Within DFT-r2SCAN, one extra Sb atom in phosphosilicate glass whose P:Si atomic ratio is 1:8 (charge -1, Fermi level at mid-gap, mean over cells' lowest sites) (remark: not checked against measurements; the glass is a bond-switching model) is found to have a solution energy relative to bulk Sb of 3.71 eV and a solution energy (atomic Sb reference) of 1.17 eV.
Within rev-vdW-DF2, N adsorbed on Al/Ni-terminated NiAl(110) (the most weakly bound atom of an adsorbed layer of 5.7 N atoms/nm² (4 per cell), with the others left on the surface, most stable site) is found to have a Δr_max of the host atoms (due to all N in the cell) of 0.71 Å and a total host strain energy E_strain from all N atoms in the cell of 1.84 eV.
Within DFT (LDA), polar Pca2₁ ZrO2 containing Be on 3.12% of cation sites together with compensating O-site vacancies on 1.56% of O sites ((001) film at +2% biaxial strain, one quasi-random Zr31BeO63 cell, uniform polarization reversal with oxygen crossing the cation planes, through Pbcm) (remark: not checked against measurements) is found to have a polarization switching barrier of 126.9 meV per formula unit, an E_reversed − E_initial (dopants fixed in place) of 13.3 meV per formula unit and a spontaneous polarisation along c, taken as half the switched charge of 71.8 μC cm⁻².
Within HSE06 on r2SCAN geometries, an O atom (bonded to 4 In at 2.14 to 2.37 Å) in amorphous In-Ga oxide (In:Ga = 3:1) (defect-free, quenched sample 6) (remark: such values missed their lab check; a learned potential made the glass) is found to have a ¹⁷O quadrupolar coupling constant C_Q of 2.32 MHz.
A Ga atom (bonded to 4 O at 1.84 to 1.92 Å) in amorphous In-Ga oxide (In:Ga = 1:1) (defect-free, quenched sample 6) was studied in HSE06 on r2SCAN geometries (remark: such values missed their lab check; a learned potential made the glass), where its gallium-71 quadrupolar coupling C_Q equals -13.8 MHz.
Within HSE06 ΔSCF on r2SCAN+rVV10 geometries, a C atom (in C13H17HfO; bonded to H, 2 C and Hf; one of 8 alike) of the adsorbed product of the step O-H* + Hf(MeCp)2Me(OMe) → O-Hf(MeCp)2(OMe)* + CH4 on silanol-terminated SiO2 (α-cristobalite, (101) face) with 4.9 single ≡Si–OH sites per nm² (coverage 0.61 per nm²) (remark: not checked against measurements; the product may have lower forms) is found to have a core-level C 1s binding-energy shift (relative to C bonded to H, 2 C and Hf in gaseous Hf(MeCp)2Me(OMe), a mean over 4 such atoms) of 0.36 eV.
Within HSE06 ΔSCF, an added F atom (bonded to 1 Al at 1.82 Å and 1 Ga at 1.91 Å with an angle of 137°; 0.8 Å into the amorphous Al2O3 from the interface at the Ga face (0001) of GaN) at an O vacancy with added 2 F (charge 0; 0.7 Å into the amorphous Al2O3 from the interface at the Ga face (0001) of GaN) in a stack of Al2O3 film on the GaN(0001) substrate (remark: atoms' shifts narrowly missed their lab check; one small model of the interface; the glass has partly ordered) is found to have a F 1s line position on the binding-energy scale (GaN VBM at zero, calibrated to one measured line) of 683.57 eV.
Within r2SCAN+rVV10, CH4 adsorbed on hydroxylated monoclinic ZrO2(-111), with 2.3 terminal OH, 2.3 bridging OH and 2.3 H2O per nm² (coverage 0.75 per nm², intact) is found to have a substrate deformation energy E_def,sub of 0.01 eV, an E_def(adsorbate) of 0.00 eV, an adsorbate-slab interaction energy, excluding deformation energies of -0.26 eV, a non-local dispersion part of the adsorption energy of -0.14 eV, a change in zero-point vibrational energy on adsorption of 0.03 eV and a maximum harmonic frequency of the adsorbate of 3149 1/cm.
Within harmonic transition-state theory on rev-vdW-DF2, the reaction SiH2I2* → SiHI2* + H* on Co/Si-terminated CoSi(100) precovered with 3.2 Me-amd per nm² (1.56 nm² cell, Me-amd: N,N'-dimethylacetamidinate) (remark: this method missed its lab check on clean surfaces' barriers; it may split as it lands; the layer has a lower arrangement that the search missed; the barrier may be too low, as DFT didn't follow the whole path) is found to have a decadic logarithm of the forward rate coefficient in s⁻¹ at 200 °C of 7.5, a decadic logarithm of the forward rate coefficient in s⁻¹ at 300 °C of 8.3 and a decadic logarithm of the forward rate coefficient in s⁻¹ at 400 °C of 8.9.
Within DFT-r2SCAN, a N dopant on an O site in HZO (Pc) (on the O site with 2 Hf + 2 Zr neighbours at a mean 2.19 Å, net spin 0 μB at charge +7 and 1 μB at charge +6, in a metastable form at charge +6) (remark: it has rearranged away from the named sites; one charge is never the lowest (negative U); an unsure charge correction; a lower structure may be missing; from an extrapolated curve; such barriers missed their lab check, and real ones can be far lower) is found to have a classical electron capture barrier at charge +7 from the configuration coordinate diagram of 0.17 eV and an activation barrier for capture of an electron at charge +7, Marcus model of 0.08 eV.
A Be dopant on an Al site neighboring interstitial H in aluminum nitride (net spin 1 μB at charge -1 and 0 μB at charge -2) was studied in DD-r2SCAN (remark: one charge is never the lowest (negative U); the pair isn't bound at some charges; from an extrapolated curve; such barriers missed their lab check, and real ones can be far lower), where its classical hole capture barrier at charge -2 from the configuration coordinate diagram equals 1.86 eV.
Within r2SCAN+rVV10, the Mo(110)/w-Al0.67Sc0.33N(0001)/Mo(110) capacitor in short circuit (8 cation planes thick, ordered alloy with zigzag chains of the rarer cation, bcc Mo strained to fit the film, abrupt single-domain model, with Ta in place of the metal of the electrode's first plane at its top interface, polarized away from the top interface, planes counted from the interface that the polarization points away from) (remark: not checked against measurements) is found to have an out-of-plane polar cation–anion displacement in cation layer 7 of 0.52 Å and an out-of-plane polar cation–anion displacement in cation layer 8 of 0.56 Å.